Within PBE+D3(BJ), CaZnC2O6 (space group R-3) is found to have an energy of mixing from CaCO3 and ZnCO3 in the R-3c structure of 3.837 meV/atom.